According to r²SCAN+U+rVV10, trigonal Ca2VO3 in P-3m1, #164 has a maximum atomic magnetic moment μ_max of 2.21 μ_B, a magnetic polarization J of 0.00 T and an energy of the lowest non-ferromagnetic order relative to the ferromagnetic state of -107 meV per magnetic atom.
At the r²SCAN+U level, CaMo2O4 in I41/amd shows a maximum atomic magnetic moment μ_max of 1.72 μ_B and a magnetic polarization J of 0.00 T.